sapphire (Al2O3), La(Al)–V(O) pair, charge -1, spin 1/2, about C1 symmetry, nucleus: O with 4 Al at 1.85 to 1.97 Å, 3.62 Å from the atom with the most spin by DFT-HSE06 → l = 1 component of the spin population in the atom's PAW sphere 0.016 electrons